First-principles data

compound; symmetry; system; functional; remark; result
amorphous indium zinc oxide with an atomic In:Zn ratio of 1:1; -; "O atom (bonded to 3 In; to 4 In without the defect; 3.28 Å from the defect) at an O vacancy (charge +2; the missing O was bonded to 4 In; nearest metals In at 2.3 Å, In at 2.5 Å, In at 2.7 Å, In at 2.8 Å and Zn at 3.1 Å)"; HSE06 on r²SCAN geometries; "such values missed their lab check; a learned potential made the glass; includes a lasting rearrangement of the glass"; ¹⁷O quadrupolar coupling constant C_Q 5.78 MHz
alpha-cristobalite SiO2 (101) surface carrying 4.9 × 10¹⁴ single silanols/cm²; -; "band of the O-H stretch of weakly hydrogen-bonded OH bonded to Si (the lower in wavenumber of 2 such; one mode per cell) at the reacting site before the step O-H* + InMe3 → O-InMe2* + CH4, 1.6 nm² supercell"; PBEsol; such values missed their lab check in r2SCAN+rVV10; harmonic normal-mode frequency 3493 1/cm
an O vacancy with added H near the interface of monoclinic HfO2(001) on amorphous SiO2; -; 5.9 Å into the monoclinic HfO2 from interface 1; HISS; "one site in one model; a metastable level in HSE06; the same calculation in HSE06 missed its lab check"; +1/0 transition energy with respect to the valence-band top of monoclinic HfO2 5.99 eV
bulk AlP (F-43m) in which 3.12% of the aluminum sites are occupied by magnesium (impurity density 7.6×10²⁰ cm⁻³); -; periodic charge-neutral doping, pristine r2SCAN lattice constants, SOC not included; HSE06 on r²SCAN geometries; this method missed its lab check; theoretical bandgap shift upon doping, measured between the host-like band edges -0.057 eV
(001)-oriented polar orthorhombic HfO2 (space group Pca2_1) between short-circuited boron-terminated TiB2(0001) electrodes; -; thickness 8 cation planes, AlB2-structured TiB2 strained in plane to the ferroelectric, atomically sharp interfaces, monodomain, polarization with respect to the cubic fluorite phase; PBEsol on r²SCAN+rVV10 geometries; the same calculation in HSE06 missed its lab check; Schottky barrier for holes Φ_Bp (P toward the contact) 1.59 eV
the reaction Mo(acac)3(g) + 15/16 Si2H6(g) → Mo(s) + 15/8 SiH3OC(CH3)(CHC(CH3)(O))(g) + 9/16 CH2CCHCCH(g) + 9/16 CH3CHO(g) + 27/16 HCHO(g); -; acac: acetylacetonate; rev-vdW-DF2; this method missed its lab check, putting depositions too far uphill; "ZPE-uncorrected reaction energy (electronic energies only) 4.64 eV; ΔG_rxn (200 °C, each gas at 1 bar) 2.05 eV; ΔG_rxn (300 °C, each gas at 1 bar) 1.57 eV; ΔG_rxn (400 °C, each gas at 1 bar) 1.09 eV"
amorphous indium zinc oxide with an atomic In:Zn ratio of 2:1; -; "O atom (bonded to 2 In and 1 Zn; 3.30 Å from the defect) at interstitial H (charge +1; as a hydroxyl; nearest metals Zn at 2.4 Å, In at 2.6 Å, In at 2.7 Å, In at 2.7 Å and Zn at 3.0 Å)"; r2SCAN; "not checked against measurements; a learned potential made the glass; includes a lasting rearrangement of the glass; without the cell's charged background, about 0.2 eV higher per unit of positive charge; with the core hole its sign may differ"; "O 1s binding energy shift in the initial-state approximation, relative to the O mean in the pristine film -0.01 eV; O 1s binding energy shift in the initial-state approximation, relative to the same atom without the defect 0.03 eV"
amorphous indium gallium zinc oxide with an atomic ratio of In:Ga:Zn = 1:3:6; -; "Zn atom (bonded to 4 O; 3.77 Å from the defect) at an O vacancy holding one H (charge +1; as H on metal; the missing O was bonded to 1 Ga and 3 Zn; nearest metals Ga at 1.7 Å, Zn at 2.0 Å, Zn at 2.1 Å, Zn at 2.6 Å and Zn at 3.4 Å)"; HSE06 on r²SCAN geometries; "such values missed their lab check; a learned potential made the glass"; zinc-67 quadrupolar coupling C_Q 15.2 MHz
amorphous gallium zinc oxide with an atomic Ga:Zn ratio of 2:1; -; "Ga atom (bonded to 4 O; 3.96 Å from the defect) at an O vacancy (charge 0; the missing O was bonded to 3 Ga; nearest metals Ga at 1.4 Å, Ga at 1.9 Å, Ga at 2.7 Å, Zn at 3.2 Å and Ga at 3.5 Å)"; LAK on r²SCAN geometries; "such values missed their lab check; a learned potential made the glass"; gallium-71 quadrupolar coupling C_Q 14.2 MHz
monoclinic (P21/c) Hf0.5Zr0.5O2 with Pr on 6.25% of the cation sites and compensating vacancies on 1.56% of the O sites; -; stress-free, one quasi-random Hf15Zr15Pr2O63 cell; HSE06 on r²SCAN+rVV10 geometries; "not checked against measurements; 4f levels left out"; theoretical electronic band gap (counting any defect levels) 5.16 eV
hexagonal gallium nitride; -; As_N-Mn_Ga pair, charge 0, spin 2, about C3v symmetry, nucleus: Mn with 3 N at 1.99 to 2.00 Å and 1 As at 2.31 Å, part of the defect and with the most spin; r²SCAN on HSE06 geometries; -; atomic spin population (Voronoi partitioning) 3.791 electrons
tetragonal Ta4N5; I4/m, #87; dissolved Na, chemical-potential range limited by precipitation of the pure elements or by vacancies forming spontaneously, without other compounds as competing phases; RPBE on r²SCAN geometries; "not checked against measurements; this route is in doubt"; "equilibrium E_a for interstitial diffusion from the ground-state site, Ta-rich 5.22 eV; equilibrium E_a for interstitial diffusion from the ground-state site, N-rich 6.13 eV"
an N dangling bond (backed by three Ga) with added H near the interface of Si3N4 on the polar faces of GaN; -; 1.0 Å into the GaN from interface 2, the N face, (000-1), of GaN against Si3N4; HSE06; "one site in one model; a lower structure may be missing; not checked against measurements"; "binding energy of H relative to a free H atom (positive if bound), charge state 0 before and after binding 4.85 eV; binding energy of H in the p-type limit (E_F at the GaN VBM, free-atom reference, positive if bound) 4.85 eV; BE w.r.t. free H atom (positive = bound, midgap E_F in GaN) 4.57 eV; H binding energy E_b (free-atom reference, positive if bound, E_F at the GaN CBM) 2.97 eV"
shorted parallel-plate capacitor made of (0001)-oriented WZ AlN and (111)-oriented, titanium-terminated TiN electrodes; -; 8 cation planes thick, rock-salt TiN strained to fit the film, abrupt single-domain model, with 1 N added for each outermost cation at its top interface, polarized away from the top interface; TASK on r²SCAN+rVV10 geometries; "not checked against measurements; an electrode reconstructed; sensitive to spin in the reference capacitor"; electron barrier shift ΔΦ_e at the upper interface (nonstoichiometric minus stoichiometric) 1.93 eV
4H-SiC(0001) with 1 ML OH (one per top Si); -; reaction O-H* + ZnEt2 → O-ZnEt* + C2H6 (first ligand exchange), 0.98 nm² surface cell; r²SCAN+rVV10; on the hexagonally stacked one of this polytype's two terraces; "top of the slab's occupied states referenced to vacuum after the step once any gaseous product has left -6.01 eV; E_LUMO − E_vac of the slab after reaction, with any gaseous byproduct removed -3.24 eV; change in slab dipole per cell along the outward normal from before to after the step, once any volatile product has left -0.11 e Å"
I-doped SnO2 (P42/mnm, 3.12% of O sites substituted, 1.7×10²¹ cm⁻³); -; periodic array of neutral dopants, undoped r2SCAN lattice, site symmetry m, no SOC; LAK on r²SCAN geometries; "not checked against measurements; the host is distorted throughout the cell; another form is close in energy, and other methods may prefer it"; "folding-corrected band slope dE/dk at the Fermi surface relative to the undoped band's 0.93; band-unfolding weight on the Fermi surface 88 %; I character of the band at the Fermi surface 3.1 %; fraction of the band on the replaced host atom prior to doping, at the Fermi surface 1.4 %"